Relaxed structures from a DFT study of these cases:
- an N dangling bond (backed by two Si) with added F near the interface of Si3N4 on the polar faces of Al0.25Ga0.75N
- an N dangling bond (backed by two Si) near the interface of Si3N4 on the polar faces of Al0.25Ga0.75N

They can include metastable forms and reference structures, such as a clean host or a free molecule. Learned potentials proposed many of the starting structures, and made any amorphous part.

A periodic cell (Al20FGa55H20N146Si50, charge +2), relaxed in r2SCAN:
292
Lattice="11.4786 0 0 -0.4415 11.4701 0 -0.3003 -0.2072 23.7841" pbc="T T T"
H 7.243 10.315 0.007
N 10.174 1.199 0.467
N 0.016 6.641 0.556
N 9.159 4.407 0.68
N 6.966 1.98 0.789
N 3.801 2.709 0.847
N 0.728 3.513 0.848
N 6.06 5.025 0.812
N 2.109 8.898 0.833
N 10.542 9.681 0.813
N 4.286 11.08 0.771
N 1.616 0.42 0.939
N 8.283 7.366 0.911
N 5.222 8.04 0.909
N 3.075 5.804 0.983
N 7.449 10.418 0.99
Ga 8.718 2.503 1.252
Ga 10.111 7.864 1.344
Al 9.227 10.963 1.311
Ga 6.522 0.271 1.429
Ga 3.346 0.887 1.449
Al 0.375 1.678 1.364
Ga 5.664 3.184 1.421
Ga 10.926 4.87 1.412
Ga 1.759 7.063 1.394
Al 0.817 10.18 1.408
Ga 2.55 4.08 1.476
Ga 7.821 5.569 1.458
Al 4.755 6.276 1.476
Ga 6.968 8.629 1.54
Ga 3.886 9.331 1.496
N 8.777 2.512 3.25
N 9.213 10.935 3.224
N 0.347 1.748 3.271
N 10.953 4.842 3.316
N 10.088 7.841 3.293
N 0.849 10.077 3.314
N 6.516 0.203 3.369
N 3.474 0.949 3.385
N 5.648 3.313 3.367
N 2.563 4.057 3.412
N 7.813 5.544 3.373
N 4.805 6.327 3.382
N 1.724 7.11 3.374
N 6.935 8.609 3.445
N 3.885 9.319 3.417
Ga 1.671 0.44 3.933
Ga 10.083 1.235 3.943
Ga 6.987 2.007 3.941
Al 3.029 5.827 3.945
Ga 10.534 9.649 3.93
Ga 3.89 2.747 3.997
Ga 0.789 3.513 3.974
Ga 9.189 4.283 3.959
Al 6.076 5.052 3.98
Ga -0.049 6.607 3.997
Ga 8.319 7.341 3.982
Al 5.205 8.08 4.018
Al 2.127 8.859 3.998
Ga 7.444 10.429 3.97
Ga 4.334 11.139 4.037
N 1.688 0.455 5.896
N 10.092 1.223 5.891
N 6.984 1.953 5.904
N 3.889 2.745 5.934
N 0.771 3.539 5.922
N 9.248 4.295 5.903
N 6.101 5.038 5.862
N 2.993 5.839 5.859
N -0.035 6.555 5.943
N 8.33 7.356 5.913
N 5.186 8.126 5.895
N 2.159 8.849 5.896
N 10.531 9.649 5.878
N 7.418 10.451 5.918
N 4.365 11.125 5.984
Al 6.544 0.207 6.532
Ga 8.759 2.494 6.514
Ga 5.667 3.254 6.535
Ga 2.565 4.046 6.528
Al 10.978 4.798 6.523
Ga 7.869 5.553 6.498
Ga 4.772 6.317 6.521
Al 1.716 7.093 6.494
Ga 10.107 7.871 6.53
Ga 6.973 8.639 6.505
Al 3.89 9.362 6.525
Ga 0.826 10.14 6.549
Ga 9.207 10.913 6.54
Ga 3.45 0.957 6.565
Ga 0.379 1.733 6.56
N 6.539 0.209 8.435
N 10.996 4.785 8.419
N 7.83 5.548 8.433
N 1.73 7.09 8.382
N 6.949 8.62 8.449
N 3.926 9.324 8.415
N 3.426 0.994 8.526
N 0.421 1.696 8.53
N 8.762 2.496 8.454
N 5.636 3.277 8.494
N 2.616 4.001 8.489
N 4.832 6.31 8.48
N 10.107 7.906 8.472
N 0.849 10.186 8.521
N 9.215 10.912 8.491
Ga 9.202 4.305 9.022
Al 6.113 5.026 9.046
Ga -0.037 6.599 9.018
Ga 8.317 7.353 9.011
Al 5.227 8.086 9.025
Ga 10.092 1.231 9.108
Ga 6.988 1.989 9.085
Al 3.905 2.747 9.095
Ga 0.846 3.511 9.127
Ga 3.027 5.81 9.082
Ga 2.157 8.853 9.103
Ga 7.433 10.403 9.077
Ga 4.314 11.129 9.063
Al 1.722 0.448 9.163
Ga 10.561 9.688 9.178
N 9.203 4.307 10.947
N 6.141 4.993 10.947
N -0.008 6.64 10.942
N 8.35 7.371 10.925
N 5.223 8.079 10.916
N 3.918 2.752 11.001
N 2.983 5.837 11.041
N 7.442 10.405 11.041
N 4.275 11.042 11.008
N 1.699 0.448 11.09
N 10.081 1.295 11.055
N 7.053 1.97 11.062
N 0.837 3.493 11.136
N 2.189 8.798 11.074
N 10.566 9.748 11.202
Ga 10.976 4.862 11.505
Ga 4.803 6.268 11.543
Ga 6.478 0.158 11.581
Al 0.365 1.701 11.648
Al 8.798 2.576 11.576
Ga 5.688 3.217 11.605
Ga 7.876 5.609 11.577
Ga 10.105 7.897 11.583
Ga 6.995 8.594 11.552
Al 3.937 9.261 11.589
Ga 3.486 0.955 11.709
Ga 2.631 4.048 11.747
Al 1.679 7.065 11.656
Ga 9.143 11.021 11.74
Ga 0.95 10.112 11.838
H 0.256 1.507 13.229
H 3.73 1.121 13.287
N 6.125 0.006 13.423
N 8.94 2.954 13.388
N 10.798 5.206 13.427
N 6.99 8.289 13.45
N 8.079 5.763 13.509
N 5.048 6.106 13.455
N 1.414 7.129 13.541
N 9.995 7.806 13.484
N 3.051 4.273 13.647
N 4.07 8.682 13.55
N 5.631 3.128 13.738
N 9.048 -0.009 13.789
H -0.001 4.539 13.833
N 1.59 9.808 13.799
H 6.619 3.358 13.911
Si 9.172 4.567 13.947
H 4.268 9.621 13.937
Si 8.399 7.413 14.002
Si 5.502 7.633 14.041
Si -0.207 6.83 14.092
H 0.526 2.672 14.21
Si 4.659 4.641 14.221
Si 2.399 8.333 14.298
H 9.354 10.962 14.327
Si 5.667 1.342 14.442
Si 6.993 11.172 14.478
Si 8.88 1.715 14.552
N 0.619 3.419 14.916
Si 2.213 3.944 15.096
Si 0.913 10.576 15.092
N 7.306 1.37 15.152
N 1.554 0.78 15.366
N 10.683 10.621 15.491
N 9.309 4.331 15.614
N 10.192 1.84 15.687
N 3.365 2.767 15.714
N 8.467 7.837 15.708
N 4.683 0.491 15.763
N -0.36 6.782 15.848
N 5.69 7.656 15.755
N 6.599 10.17 15.784
Si 10.713 3.45 15.978
N 4.785 4.82 15.959
N 2.823 8.056 16
Si -0.077 0.771 16.1
Si 3.044 1.178 16.11
N 2.046 5.325 16.18
H 9.096 5.052 16.291
Si 7.046 8.578 16.292
Si 9.794 7.52 16.742
N 1.267 9.996 16.74
Si 4.57 3.34 16.842
Si 4.383 7.944 16.752
Si 5.284 10.875 16.768
H 6.476 2.104 16.96
Si 3.51 5.41 17.038
Si 0.596 5.805 16.95
Si -0.392 10.149 17.109
N -0.138 4.159 17.395
Si 2.502 9.165 17.445
N 4.234 9.596 17.376
N 5.705 2.358 17.588
H 6.808 6.011 17.718
N -0.167 0.266 17.829
N 2.606 1.36 17.774
N 10.271 8.876 17.767
N 9.39 6.339 17.91
N 6.848 0.111 18.027
F 8.948 2.31 17.981
N 3.487 4.004 18.036
N 4.063 6.717 17.962
N 7.073 8.769 18.001
H 2.062 0.605 18.17
N 0.611 6.76 18.405
Si 7.925 5.886 18.683
Si 7.365 10.355 18.721
Si 2.632 2.744 18.758
Si 5.951 1.281 19.006
Si 11.002 3.611 18.974
N 9.885 2.249 19.08
Si 10.556 6.429 19.168
N 2.103 8.851 19.181
Si 10.396 0.595 19.281
N 8.281 4.427 19.384
N 8.974 10.629 19.357
Si 10.102 9.242 19.466
Si 6.493 8.141 19.56
N 1.12 3.047 19.737
Si 4.272 6.327 19.699
N 4.952 0.012 19.797
Si 1.569 7.29 19.779
N -0.401 4.997 19.945
N 3.584 2.407 20.106
N 5.332 4.953 20.076
N 7.511 6.904 20.084
N 9.914 7.705 20.136
N 4.883 7.959 20.124
N 6.252 2.513 20.239
N 2.564 5.899 20.162
N 6.614 9.78 20.16
N 2.115 0.31 20.347
Si 7.029 4.066 20.363
N -0.042 9.858 20.426
Si 1.712 10.055 20.428
Si 4.778 3.427 20.637
Si 1.223 4.773 20.598
Si 3.736 0.789 20.655
Si 4.775 9.767 20.653
Si 1.094 1.541 20.944
N 10.966 0.907 21.011
H -0.429 10.611 21.004
Si 8.697 7.366 21.312
N 0.687 7.376 21.424
H 0.139 8.235 21.378
N 3.131 9.896 21.514
Si 7.257 10.11 21.757
N 8.342 0.308 21.993
N 7.283 4.307 22.103
N 8.235 8.772 22.134
N 9.539 6.018 22.207
N 5.522 10.174 22.25
H 7.535 0.836 22.348
N 4.036 0.952 22.333
N 4.454 3.676 22.31
N 0.8 4.856 22.27
Si 9.777 1.263 22.392
N 1.636 2.322 22.367
N 10.098 3.043 22.372
H 5.432 6.148 22.448
Si -0.187 6.259 22.538
Si 8.922 4.403 22.687
Si 4.038 10.84 22.81
Si 3.399 2.42 22.916
Si 0.335 3.353 22.915
Si 5.725 4.758 22.854
H 1.885 8.661 23.597
H 10.177 9.442 23.573
H 7.928 7.299 23.683
H 4.949 7.88 23.672

A periodic cell (Al20FGa55H20N146Si50, charge +1, net moment 1 μB), relaxed in HSE06:
292
Lattice="11.4786 0 0 -0.4415 11.4701 0 -0.3003 -0.2072 23.7841" pbc="T T T"
H 7.299 10.312 0.02
N 10.196 1.202 0.475
N 0.035 6.634 0.535
N 9.171 4.407 0.673
N 6.992 1.976 0.799
N 3.835 2.716 0.829
N 0.75 3.523 0.843
N 6.095 5.024 0.763
N 2.123 8.9 0.848
N 10.563 9.683 0.829
N 4.306 11.072 0.774
N 8.306 7.373 0.92
N 5.244 8.04 0.915
N 1.637 0.417 0.96
N 3.1 5.805 0.964
N 7.471 10.419 1.007
Ga 8.741 2.5 1.247
Ga 10.139 7.861 1.335
Al 9.251 10.969 1.32
Ga 6.538 0.271 1.424
Ga 3.365 0.894 1.434
Al 0.406 1.679 1.359
Ga 5.688 3.189 1.397
Ga 10.949 4.874 1.393
Ga 7.836 5.575 1.442
Ga 1.787 7.05 1.373
Al 0.84 10.19 1.425
Ga 2.582 4.093 1.458
Al 4.765 6.267 1.452
Ga 6.987 8.63 1.545
Ga 3.901 9.326 1.499
N 9.227 10.938 3.237
N 0.358 1.756 3.276
N 8.792 2.516 3.254
N 10.963 4.848 3.307
N 10.102 7.842 3.295
N 0.861 10.077 3.334
N 6.527 0.204 3.374
N 3.495 0.955 3.384
N 5.662 3.32 3.357
N 2.577 4.053 3.406
N 7.827 5.547 3.365
N 4.828 6.329 3.374
N 1.733 7.112 3.371
N 3.898 9.321 3.425
N 6.948 8.613 3.453
Ga 1.689 0.447 3.914
Ga 10.097 1.242 3.939
Ga 6.999 2.012 3.924
Ga 9.203 4.288 3.947
Al 3.042 5.829 3.914
Ga 10.546 9.648 3.928
Ga 3.904 2.754 3.988
Ga 0.803 3.522 3.959
Al 6.089 5.056 3.97
Ga -0.033 6.609 3.989
Ga 8.33 7.342 3.975
Al 5.217 8.078 4.014
Al 2.139 8.853 3.996
Ga 7.454 10.433 3.967
Ga 4.345 11.143 4.035
N 3 5.842 5.846
N 1.697 0.461 5.897
N 10.096 1.226 5.893
N 6.989 1.958 5.9
N 3.896 2.747 5.937
N 0.775 3.545 5.917
N 9.253 4.301 5.899
N 6.108 5.043 5.858
N -0.031 6.559 5.941
N 8.334 7.361 5.913
N 5.193 8.129 5.896
N 2.166 8.852 5.9
N 10.534 9.651 5.881
N 7.423 10.455 5.922
N 4.369 11.13 5.993
Al 6.552 0.213 6.526
Ga 0.383 1.74 6.543
Ga 8.763 2.5 6.504
Ga 5.672 3.26 6.524
Ga 2.568 4.053 6.512
Al 10.983 4.803 6.516
Ga 7.874 5.559 6.49
Ga 4.775 6.319 6.509
Al 1.722 7.092 6.483
Ga 10.112 7.873 6.527
Ga 6.977 8.645 6.502
Al 3.895 9.362 6.519
Ga 0.829 10.142 6.536
Ga 9.209 10.915 6.539
Ga 3.455 0.962 6.562
N 6.541 0.218 8.437
N 8.759 2.503 8.449
N 10.995 4.79 8.414
N 7.827 5.555 8.428
N 1.728 7.095 8.377
N 3.924 9.328 8.419
N 0.414 1.702 8.519
N 5.635 3.286 8.488
N 2.612 4.008 8.481
N 4.828 6.314 8.473
N 10.104 7.91 8.471
N 6.946 8.629 8.451
N 0.841 10.184 8.515
N 9.208 10.912 8.496
N 3.427 0.995 8.555
Ga 9.2 4.314 9.014
Al 6.111 5.035 9.044
Ga -0.039 6.604 9.014
Ga 8.314 7.359 9.009
Al 5.226 8.085 9.024
Ga 4.334 11.119 9.046
Al 1.694 0.446 9.131
Ga 10.085 1.234 9.096
Ga 6.986 2.003 9.082
Al 3.906 2.772 9.079
Ga 0.842 3.517 9.119
Ga 3.023 5.818 9.08
Ga 2.151 8.855 9.1
Ga 7.426 10.408 9.088
Ga 10.553 9.688 9.184
N 9.198 4.32 10.937
N 6.128 5 10.942
N -0.017 6.646 10.938
N 8.341 7.384 10.919
N 5.21 8.083 10.914
N 10.072 1.291 11.039
N 3.914 2.762 11.009
N 2.967 5.84 11.032
N 4.287 11.042 11.035
N 1.675 0.443 11.084
N 7.048 1.99 11.053
N 0.823 3.496 11.122
N 2.176 8.808 11.073
N 7.416 10.419 11.061
N 10.553 9.757 11.209
Ga 3.467 0.956 11.45
Ga 10.967 4.871 11.511
Ga 6.49 0.197 11.625
Al 0.341 1.717 11.641
Al 8.801 2.585 11.554
Ga 5.696 3.237 11.637
Ga 7.865 5.622 11.577
Ga 4.785 6.269 11.551
Ga 10.095 7.897 11.597
Ga 6.982 8.594 11.564
Al 3.921 9.243 11.603
Al 1.666 7.069 11.666
Ga 2.595 4.07 11.777
Ga 9.123 11.03 11.756
Ga 0.929 10.096 11.869
H 0.25 1.495 13.22
H 3.75 1.202 13.4
N 8.995 2.943 13.353
N 10.804 5.205 13.435
N 5.015 6.1 13.449
N 6.974 8.257 13.443
N 6.105 0.222 13.477
N 8.083 5.758 13.492
N 1.389 7.152 13.539
N 9.987 7.812 13.49
N 2.978 4.27 13.645
N 4.056 8.681 13.551
N 5.518 3.102 13.727
N 8.981 0.034 13.774
N 1.579 9.831 13.812
H -0.004 4.543 13.853
Si 9.17 4.564 13.915
H 6.492 3.179 14.033
Si 8.392 7.404 13.999
Si 5.492 7.606 14.036
H 4.257 9.599 13.971
Si -0.22 6.838 14.105
Si 4.577 4.648 14.201
Si 5.032 1.322 14.26
H 0.481 2.661 14.303
Si 2.378 8.334 14.311
H 9.239 10.973 14.34
Si 8.999 1.735 14.537
Si 7.352 -0.123 14.569
N 0.589 3.427 14.976
Si 2.197 3.922 15.104
Si 0.884 10.576 15.114
N 7.504 1.439 15.329
N 1.522 0.779 15.388
N 10.66 10.637 15.532
N 9.246 4.307 15.577
N 10.221 1.861 15.729
N 3.369 2.683 15.657
N 5.678 7.655 15.747
N 8.454 7.865 15.704
N 6.518 10.193 15.742
N 4.594 0.462 15.813
N 4.7 4.791 15.939
N -0.385 6.788 15.86
Si 10.671 3.483 16.014
N 2.796 8.036 16
Si -0.074 0.783 16.149
Si 2.96 1.165 16.216
H 9.032 5.071 16.202
H 7.482 1.561 16.333
N 1.963 5.252 16.251
Si 7.02 8.608 16.264
Si 9.794 7.573 16.738
Si 4.36 7.92 16.742
Si 4.5 3.295 16.81
N 1.264 10.003 16.752
Si 5.225 10.831 16.778
Si 0.503 5.762 17.005
Si 3.457 5.382 17.055
Si -0.389 10.175 17.149
N 4.214 9.556 17.385
N 11.085 4.214 17.476
Si 2.486 9.138 17.453
N 5.515 2.233 17.627
H 6.822 6.034 17.685
N 2.495 1.387 17.825
N 10.276 8.901 17.793
N -0.168 0.293 17.865
N 9.407 6.423 17.936
N 4.059 6.694 17.946
N 6.808 0.067 18
F 8.72 2.084 18.036
N 3.492 3.986 18.04
N 7.07 8.768 17.985
H 1.877 0.687 18.206
N 0.61 6.761 18.432
Si 7.935 5.995 18.647
Si 7.359 10.345 18.72
Si 2.647 2.751 18.829
Si 10.084 3.938 18.928
Si 5.919 1.217 18.987
N 9.691 2.214 19.093
N 8.38 4.446 19.219
Si 10.572 6.536 19.22
N 2.101 8.843 19.191
Si 10.385 0.641 19.314
N 8.963 10.663 19.362
Si 10.094 9.29 19.492
Si 6.489 8.126 19.557
Si 4.271 6.287 19.675
N 4.969 -0.058 19.818
N 1.259 3.048 19.832
Si 1.6 7.267 19.797
N 10.945 5.015 19.944
N 5.415 4.915 20.015
N 3.729 2.329 20.058
N 6.358 2.504 20.124
N 2.562 5.861 20.127
N 7.488 6.866 20.088
N 4.884 7.931 20.113
N 9.886 7.773 20.172
N 6.628 9.755 20.161
Si 7.104 4.056 20.276
N 2.128 0.317 20.373
N -0.036 9.89 20.431
Si 1.714 10.065 20.43
Si 1.126 4.671 20.489
Si 4.872 3.381 20.597
Si 3.76 0.745 20.665
Si 4.771 9.74 20.657
Si 1.13 1.609 20.918
N 10.986 0.94 21.007
H -0.393 10.679 20.978
Si 8.679 7.368 21.32
H 0.146 8.223 21.349
N 0.69 7.363 21.401
N 3.134 9.884 21.522
Si 7.253 10.088 21.764
N 8.367 0.275 22.026
N 7.347 4.289 22.017
N 0.768 4.834 22.196
N 9.533 6.026 22.212
N 8.189 8.738 22.169
N 4.069 0.935 22.34
N 4.528 3.637 22.266
N 5.526 10.145 22.25
H 7.571 0.804 22.396
Si 9.803 1.255 22.391
N 1.667 2.304 22.403
N 10.111 3.033 22.382
H 5.493 6.13 22.387
Si -0.179 6.241 22.5
Si 8.955 4.396 22.683
Si 5.774 4.738 22.794
Si 4.048 10.823 22.811
Si 3.427 2.414 22.891
Si 0.368 3.351 22.906
H 1.893 8.683 23.612
H 10.218 9.459 23.591
H 7.952 7.329 23.695
H 4.973 7.887 23.68

A periodic cell (Al20FGa55H20N146Si50), relaxed in HSE06:
292
Lattice="11.4786 0 0 -0.4415 11.4701 0 -0.3003 -0.2072 23.7841" pbc="T T T"
H 7.295 10.32 0.019
N 10.2 1.206 0.472
N 0.042 6.636 0.535
N 9.178 4.413 0.68
N 6.994 1.984 0.801
N 3.835 2.719 0.831
N 0.754 3.526 0.838
N 6.092 5.03 0.766
N 2.125 8.903 0.844
N 10.565 9.685 0.827
N 4.308 11.078 0.769
N 8.308 7.376 0.919
N 5.246 8.045 0.914
N 1.638 0.419 0.955
N 3.103 5.81 0.962
N 7.473 10.424 1.005
Ga 8.744 2.503 1.245
Ga 10.143 7.862 1.334
Al 9.253 10.973 1.318
Ga 6.54 0.278 1.421
Ga 3.365 0.897 1.433
Al 0.408 1.682 1.356
Ga 5.69 3.195 1.397
Ga 10.955 4.877 1.395
Ga 7.836 5.577 1.443
Ga 1.791 7.054 1.375
Al 0.841 10.193 1.422
Ga 2.583 4.098 1.458
Al 4.766 6.271 1.454
Ga 6.989 8.634 1.544
Ga 3.903 9.332 1.494
N 9.229 10.94 3.234
N 0.359 1.758 3.272
N 8.794 2.518 3.252
N 10.966 4.849 3.308
N 10.104 7.843 3.293
N 0.863 10.078 3.329
N 6.528 0.206 3.369
N 3.495 0.957 3.38
N 5.663 3.323 3.356
N 2.577 4.056 3.404
N 7.827 5.549 3.366
N 4.828 6.331 3.374
N 1.734 7.115 3.37
N 3.899 9.323 3.419
N 6.95 8.615 3.451
Ga 1.688 0.449 3.915
Ga 10.1 1.244 3.941
Ga 6.999 2.014 3.926
Ga 9.204 4.289 3.95
Al 3.043 5.831 3.919
Ga 10.548 9.649 3.93
Ga 3.905 2.756 3.987
Ga 0.805 3.523 3.964
Al 6.09 5.057 3.974
Ga -0.032 6.61 3.992
Ga 8.332 7.343 3.977
Al 5.217 8.08 4.013
Al 2.14 8.856 3.997
Ga 7.455 10.437 3.968
Ga 4.346 11.145 4.033
N 3 5.843 5.846
N 1.695 0.461 5.889
N 10.098 1.227 5.892
N 6.989 1.958 5.898
N 3.895 2.75 5.928
N 0.775 3.544 5.918
N 9.253 4.3 5.899
N 6.108 5.042 5.858
N -0.031 6.559 5.941
N 8.336 7.36 5.912
N 5.193 8.129 5.892
N 2.165 8.852 5.897
N 10.536 9.651 5.881
N 7.423 10.455 5.92
N 4.369 11.129 5.983
Al 6.548 0.212 6.529
Ga 8.762 2.498 6.51
Ga 5.669 3.258 6.53
Ga 2.57 4.051 6.519
Al 10.984 4.801 6.521
Ga 7.874 5.558 6.496
Ga 4.774 6.32 6.514
Al 1.723 7.093 6.489
Ga 10.114 7.873 6.532
Ga 6.976 8.644 6.504
Al 3.895 9.364 6.522
Ga 0.832 10.146 6.546
Ga 9.211 10.916 6.542
Ga 3.454 0.964 6.562
Ga 0.386 1.737 6.554
N 6.537 0.213 8.433
N 10.992 4.788 8.416
N 7.827 5.551 8.431
N 1.726 7.093 8.379
N 6.945 8.624 8.447
N 3.922 9.326 8.412
N 3.423 0.999 8.523
N 0.417 1.698 8.524
N 8.757 2.499 8.452
N 5.631 3.282 8.488
N 2.611 4.006 8.479
N 4.826 6.313 8.473
N 10.105 7.909 8.473
N 0.846 10.188 8.518
N 9.211 10.912 8.493
Ga 9.199 4.308 9.024
Al 6.106 5.03 9.049
Ga -0.039 6.601 9.023
Ga 8.313 7.357 9.014
Al 5.222 8.087 9.027
Ga 10.088 1.233 9.106
Ga 6.98 1.996 9.088
Al 3.897 2.756 9.101
Ga 0.844 3.514 9.127
Ga 3.021 5.812 9.089
Ga 2.154 8.855 9.107
Ga 7.426 10.406 9.083
Ga 4.31 11.131 9.062
Al 1.717 0.451 9.164
Ga 10.559 9.691 9.189
N 9.194 4.311 10.947
N 6.126 4.996 10.942
N -0.02 6.639 10.946
N 8.341 7.378 10.923
N 5.21 8.081 10.915
N 10.067 1.292 11.048
N 3.901 2.762 11
N 2.963 5.838 11.036
N 7.428 10.407 11.045
N 4.263 11.043 11.002
N 1.684 0.448 11.086
N 7.035 1.976 11.057
N 0.82 3.494 11.123
N 2.176 8.802 11.075
N 10.555 9.75 11.208
Ga 10.967 4.861 11.521
Ga 6.462 0.164 11.591
Al 0.352 1.706 11.643
Al 8.783 2.576 11.568
Ga 5.668 3.224 11.627
Ga 7.859 5.615 11.577
Ga 4.782 6.267 11.556
Ga 10.096 7.896 11.602
Ga 6.981 8.591 11.563
Al 3.925 9.26 11.599
Ga 3.473 0.962 11.702
Al 1.666 7.068 11.673
Ga 2.603 4.054 11.781
Ga 9.128 11.024 11.751
Ga 0.94 10.114 11.862
H 0.241 1.514 13.222
H 3.697 1.115 13.283
N 6.092 0.019 13.423
N 8.931 2.943 13.372
N 10.793 5.192 13.447
N 8.074 5.762 13.491
N 5.01 6.097 13.453
N 1.384 7.149 13.546
N 9.984 7.806 13.495
N 6.974 8.27 13.45
N 4.052 8.68 13.553
N 5.571 3.133 13.732
N 2.95 4.277 13.658
N 9.017 -0.004 13.797
N 1.571 9.825 13.812
H 6.542 3.386 13.943
H -0.02 4.529 13.871
Si 9.149 4.559 13.921
H 4.257 9.612 13.944
Si 8.388 7.402 14.005
Si 5.483 7.607 14.04
Si -0.222 6.831 14.111
Si 4.551 4.647 14.215
H 0.454 2.658 14.309
Si 2.376 8.339 14.311
H 9.316 10.978 14.349
Si 5.613 1.348 14.457
Si 6.953 11.187 14.485
Si 8.841 1.721 14.553
N 0.56 3.399 15.011
N 7.266 1.382 15.145
Si 2.178 3.908 15.126
Si 0.902 10.599 15.108
N 1.533 0.801 15.377
N 10.675 10.65 15.518
N 9.205 4.314 15.586
N 10.126 1.839 15.714
N 3.369 2.745 15.71
N 8.455 7.843 15.714
N 4.657 0.472 15.767
N 5.68 7.649 15.752
N 6.579 10.17 15.78
N 4.697 4.837 15.947
N -0.394 6.779 15.866
Si 10.614 3.458 16.017
N 2.797 8.042 16.003
Si -0.093 0.809 16.114
Si 3.027 1.184 16.143
H 9.022 5.094 16.199
N 1.942 5.251 16.26
Si 7.026 8.584 16.288
Si 9.799 7.575 16.746
Si 4.363 7.929 16.743
Si 4.534 3.346 16.843
N 1.273 10.023 16.751
Si 5.259 10.86 16.771
H 6.431 2.079 16.939
Si 0.486 5.749 17.007
Si 3.437 5.396 17.058
Si -0.381 10.2 17.139
Si 2.5 9.159 17.442
N 4.229 9.573 17.372
N 11.052 4.201 17.475
N 5.684 2.36 17.578
H 6.821 6.038 17.709
N -0.174 0.32 17.844
N 2.587 1.365 17.789
N 10.29 8.915 17.783
N 6.812 0.093 18.022
F 8.723 2.102 18.032
N 9.408 6.432 17.952
N 4.048 6.706 17.953
N 7.079 8.764 18.004
N 3.498 4.011 18.063
H 2.041 0.623 18.198
N 0.61 6.756 18.434
Si 7.938 6 18.668
Si 7.358 10.361 18.721
Si 2.675 2.738 18.798
Si 10.077 3.937 18.936
Si 5.922 1.283 18.999
N 9.676 2.216 19.106
N 8.384 4.454 19.243
Si 10.579 6.534 19.231
N 2.109 8.851 19.183
Si 10.386 0.65 19.297
N 8.972 10.666 19.359
Si 10.104 9.298 19.482
Si 6.5 8.132 19.569
Si 4.28 6.285 19.672
N 4.984 -0.052 19.814
N 1.306 3.046 19.831
Si 1.609 7.273 19.786
N 10.959 5.007 19.945
N 3.807 2.308 19.99
N 5.431 4.913 20.029
N 2.569 5.869 20.131
N 7.499 6.875 20.109
N 4.894 7.933 20.119
N 6.397 2.488 20.223
N 9.899 7.783 20.176
N 6.64 9.76 20.168
Si 7.116 4.048 20.303
N 2.142 0.329 20.36
N -0.025 9.901 20.423
Si 1.724 10.072 20.419
Si 1.15 4.672 20.48
Si 4.899 3.375 20.61
Si 4.786 9.753 20.648
Si 3.777 0.744 20.655
Si 1.138 1.614 20.907
N 10.994 0.953 20.998
H -0.385 10.691 20.967
Si 8.692 7.383 21.325
H 0.154 8.229 21.349
N 0.701 7.37 21.4
N 3.142 9.896 21.516
Si 7.264 10.098 21.766
N 8.377 0.282 22.018
N 7.35 4.322 22.041
N 0.782 4.836 22.191
N 9.547 6.035 22.215
N 8.204 8.752 22.179
H 7.568 0.836 22.317
N 4.069 0.946 22.334
N 4.512 3.649 22.268
N 5.534 10.155 22.253
Si 9.809 1.264 22.382
N 1.671 2.304 22.398
N 10.112 3.042 22.384
H 5.473 6.144 22.396
Si -0.165 6.245 22.495
Si 8.96 4.412 22.692
Si 5.766 4.752 22.794
Si 4.054 10.833 22.803
Si 3.427 2.419 22.895
Si 0.373 3.356 22.9
H 1.894 8.684 23.609
H 10.214 9.459 23.589
H 7.954 7.332 23.695
H 4.975 7.888 23.679
